Computed values

the reaction of adsorbed (CH₃)₃CNH₂ with adsorbed O to give adsorbed CH₃C(CH₂)(CH₃)NH₂ and adsorbed OH on Ru(0001) pre-covered with 9.8 O atoms per nm² (surface cell area 1.02 nm²) was studied in harmonic transition-state theory on RPBE//rev-vdW-DF2 (remark: may be too fast, as any rise to the separated fragments isn't counted), where its log₁₀(k1/s⁻¹), forward step, per site with θ = 1 for each adsorbed reactant, T = 200 °C equals -8.8, its log₁₀(k1/s⁻¹), forward step, per site with θ = 1 for each adsorbed reactant, T = 300 °C equals -5.2 and its log₁₀(k1/s⁻¹), forward step, per site with θ = 1 for each adsorbed reactant, T = 400 °C equals -2.6. the reaction Ru(tmm)(CO)* → Ru(CO)* + tmm* on Al/Ru-terminated RuAl(110) (tmm: trimethylenemethane) was studied in harmonic transition-state theory on RPBE//rev-vdW-DF2 (remark: no saddle, and the path may rise further), where its decadic logarithm of the forward rate coefficient in s⁻¹ at 200 °C equals 4.4, its decadic logarithm of the forward rate coefficient in s⁻¹ at 300 °C equals 5.8, its decadic logarithm of the forward rate coefficient in s⁻¹ at 400 °C equals 6.9 and its base-10 logarithm of the per-site reverse rate constant in s⁻¹ at 300 °C and unit coverages equals 12.6. Within harmonic transition-state theory on RPBE//rev-vdW-DF2, the reaction CH3CH2OH* → CH3CH2O* + H* on Ir(111) precovered with 2.9 CH2CHCH2 per nm² (1.03 nm² cell) (remark: the reactant is unbound in this method, so this means little) is found to have a decadic logarithm of the forward rate coefficient in s⁻¹ at 200 °C of 0.9, a decadic logarithm of the forward rate coefficient in s⁻¹ at 300 °C of 2.7 and a decadic logarithm of the forward rate coefficient in s⁻¹ at 400 °C of 4.0. Within harmonic transition-state theory on RPBE//rev-vdW-DF2, the reaction HfNBr* → HfBr* + N* on Hf/N-terminated HfN(100) is found to have a decadic logarithm of the forward rate coefficient in s⁻¹ at 200 °C of -23.0, a decadic logarithm of the forward rate coefficient in s⁻¹ at 300 °C of -16.8, a decadic logarithm of the forward rate coefficient in s⁻¹ at 400 °C of -12.4 and a base-10 logarithm of the per-site reverse rate constant in s⁻¹ at 300 °C and unit coverages of 8.2. the reaction Cu(hfac)(vtms)* + H* → Cu(vtms)* + Hhfac* on Al/Cu-terminated θ-CuAl2(101) (Hhfac: hexafluoroacetylacetone (enol), hfac: hexafluoroacetylacetonate, vtms: vinyltrimethylsilane, SiC5H12) was studied in harmonic transition-state theory on RPBE//rev-vdW-DF2 (remark: only an estimate, as no saddle converged), where its log₁₀(k1/s⁻¹), forward step, per site with θ = 1 for each adsorbed reactant, T = 200 °C equals 3.0, its log₁₀(k1/s⁻¹), forward step, per site with θ = 1 for each adsorbed reactant, T = 300 °C equals 4.8, its log₁₀(k1/s⁻¹), forward step, per site with θ = 1 for each adsorbed reactant, T = 400 °C equals 6.1 and its base-10 logarithm of the per-site reverse rate constant in s⁻¹ at 300 °C and unit coverages equals 5.2. the reaction MoO2(acac)2* → MoO2(CH3C(O)CC(CH3)O)(acac)* + H* on Mo(110) precovered with 3.4 C2H5 per nm² (1.75 nm² cell, acac: acetylacetonate) was studied in harmonic transition-state theory on r²SCAN+rVV10//rev-vdW-DF2 (remark: the same calculation in rev-vdW-DF2 missed its lab check on clean surfaces' barriers; may be too fast, as any rise to the separated fragments isn't counted), where its decadic logarithm of the forward rate coefficient in s⁻¹ at 200 °C equals 6.3, its decadic logarithm of the forward rate coefficient in s⁻¹ at 300 °C equals 7.6, its decadic logarithm of the forward rate coefficient in s⁻¹ at 400 °C equals 8.4 and its log10 of the reactive sticking probability at 300 °C, assuming no blocking by the layer equals 0.0. Within harmonic transition-state theory on rev-vdW-DF2, the reaction Rh(C2H4)2(acac)* → Rh(C2H4)(acac)* + C2H4* on Rh(211) precovered with 7.3 CO per nm² (1.78 nm² cell, acac: acetylacetonate) (remark: this method missed its lab check on clean surfaces' barriers; the barrier may be far too high, as the path may not begin at the reactant's lowest pose; a lower path may have been missed; DFT didn't follow the whole path; may be too fast, as any rise to the separated fragments isn't counted) is found to have a decadic logarithm of the forward rate coefficient in s⁻¹ at 200 °C of -0.1, a decadic logarithm of the forward rate coefficient in s⁻¹ at 300 °C of 2.0, a decadic logarithm of the forward rate coefficient in s⁻¹ at 400 °C of 3.5 and a log10 of the reactive sticking probability at 300 °C, assuming no blocking by the layer of -3.5. the elementary step SiClN(CH₃)₂* → SiN(CH₃)₂* + Cl* on the Si-terminated (210) surface of HfSi (cell with b < c < a) was studied in harmonic transition-state theory on optB88-vdW//rev-vdW-DF2 (remark: the same calculation in rev-vdW-DF2 missed its lab check on barriers), where its decadic logarithm of the forward rate coefficient in s⁻¹ at 200 °C equals 12.2, its decadic logarithm of the forward rate coefficient in s⁻¹ at 300 °C equals 12.3, its decadic logarithm of the forward rate coefficient in s⁻¹ at 400 °C equals 12.4 and its base-10 logarithm of the per-site reverse rate constant in s⁻¹ at 300 °C and unit coverages equals 8.7.